{"formula": "Re2Al", "sg": "I4/mmm", "case": "Re-Al divacancy", "xc": "r2SCAN", "remark": "not checked against measurements; a lower path may exist; uses lower magnetic states in which it wasn't relaxed", "saddle-point volume minus initial-state volume for a jump along c [Å³]": 10.5, "harmonic TST attempt frequency (Vineyard) for hops along c [THz]": 2.3, "unstable-mode frequency (magnitude) at the saddle point for diffusion along [001] [THz]": 7.6}
{"formula": "AuAl", "sg": "No. 11", "case": "Au–vacancy pair on the Al sublattice, cell_angle_beta 92", "xc": "r2SCAN", "remark": "not checked against measurements; a lower path may exist", "activation volume of migration along the b axis [Å³]": 6.3, "ν0 (Vineyard), b-axis hop [THz]": 1.8, "unstable-mode frequency (magnitude) at the saddle point for diffusion along the b axis [THz]": 3.0}
{"formula": "ScSi", "sg": "No. 63", "case": "Sc–vacancy pair on the Si sublattice", "xc": "r2SCAN", "remark": "not checked against measurements; uses lower magnetic states in which it wasn't relaxed", "saddle-point volume minus initial-state volume for a jump along c [Å³]": 5.4, "harmonic TST attempt frequency (Vineyard) for hops along c [THz]": 25, "unstable-mode frequency (magnitude) at the saddle point for diffusion along [001] [THz]": 3.9}
{"formula": "TiSi2", "sg": "No. 63", "case": "Si interstitial (Si_i)", "xc": "r2SCAN", "remark": "not checked against measurements", "activation volume of migration along the b axis [Å³]": 3.3, "ν0 (Vineyard), b-axis hop [THz]": 15, "unstable-mode frequency (magnitude) at the saddle point for diffusion along the b axis [THz]": 4.1}